We ran r2SCAN on La6CdPb [Fm-3m] and found that its computed band gap is 0.00 eV. When tetragonal Ti₃Cu [No. 123] is calculated with r2SCAN, the computed band gap is 0.00 eV. When rhombohedral LuAuO₂ [No. 166] is calculated with HSE06, the computed band gap is 3.52 eV. When rhombohedral Tl₅BiGe₂I₁₂ [No. 146] is calculated with HSE06, the computed band gap is 2.39 eV.